Simulation summary

* Mo3Al intermetallic (space group Immm): HSE06 frequency of the lowest Γ-point optical mode (negative values denote imaginary frequencies) 176.6 1/cm